Computed values

D019 Ti₃Al, (101̄0) surface plane, slab thickness = 14.8 Å | MGGAC | work function 3.51 eV
FeCoNi, (001)-oriented slab, ~11 Å thick, indexed on the ordered crystal's axes, outermost Fe replaced by Cu | DFT-HSE06 | net magnetic moment μ 1.56 μB per atom
YAlO3 (R-3c), neutral Al vacancy, 40-atom cell | DFT (LDA) | total spin magnetic moment of the cell 2.999 Bohr magnetons | largest atomic spin magnetic moment 0.343 Bohr magnetons
ilmenite-type ZnGeO₃, Zn-site Mn, on 1 of 8 sublattice sites | r2SCAN+rVV10 | total spin magnetic moment of the cell 5 Bohr magnetons | largest atomic spin magnetic moment 4.280 Bohr magnetons
HfNbO₄ (P4̄2₁m) | PBEsol+DMFT | largest local d moment surviving at long times in the paramagnet 0.673 Bohr magnetons | largest instantaneous d-shell magnetic moment 1.488 Bohr magnetons
Ge₂Si₃C₅, isolated sheet | DFT-r2SCAN | D(E) averaged from about 0.4 eV below to about 0.4 eV above E_F 0.107 states/eV per atom
Ca₂Ag₃Ga₄Al (P4̄m2), neutral Ag-site vacancy (5-fold site), 30-atom cell, chemical potentials of the pure elements | DFT-r2SCAN | defect formation enthalpy ΔH_f 0.85 eV
beta-RuP₄ (P1̄) | B3LYP | strong-absorption edge at α = 10 × 10⁴ cm⁻¹ 2.916 eV | reflectance R at λ = 589 nm 34.90 % | index of refraction at 589 nm 3.887 | imaginary part of the refractive index at 589 nm 0.000 | index of refraction at 193 nm 2.825 | imaginary part of the refractive index at 193 nm 3.073
Ru₂CoAl₃ (P4/mmm), (101) surface plane, slab thickness = 13.9 Å | DFT-r2SCAN (remark: doubtful: it includes the strain energy of another functional's geometry) | surface energy γ 2.75 J/m²
Pb₂SSe (Pmn2₁), (100) surface plane, slab thickness = 8.6 Å | MACE-MPA-0 (machine-learned potential) | surface energy γ 0.21 J/m²
FeGa₃ (P4₂/mnm), Fe-site Ir, on 1 of 8 sublattice sites | r2SCAN+rVV10 (remark: doubtful) | computed widest band gap in the vicinity of the Fermi level 0.398 eV | computed E_LUMO − E_HOMO 0.000 eV
Sc3GaO (Cmcm) | MACE-MPA-0 (machine-learned potential) | volume per atom 16.9 Å^3/atom
MnFe4Co (P3m1), (11-20) surface, 3.6 Å film | DFT-r2SCAN (remark: doubtful: a missing or small moment may come from starting with too little spin, or none) | surface energy γ 3.75 J/m²
Na₃LiCa₂N₂I₂ (Fmmm), Ca-site K, on 1 of 6 sublattice sites | DFT-r2SCAN | computed widest band gap in the vicinity of the Fermi level 0.486 eV | computed E_LUMO − E_HOMO 0.000 eV
Hf₂MnRh (P4/mmm), Mn-site Cu, on 1 of 8 sublattice sites | DFT-PBEsol | D(E) averaged from about 0.4 eV below to about 0.4 eV above E_F 0.522 states/eV per atom
CdZn3Se2Te2 (P3m1) | DFT-PBEsol | isotropic shear modulus μ (Hill approximation) 20.52 GPa | E_Hill 54.37 GPa | single-crystal elastic constant C11 77.78 GPa | single-crystal elastic constant C12 38.99 GPa | single-crystal elastic constant C13 32.50 GPa | single-crystal elastic constant C33 102.9 GPa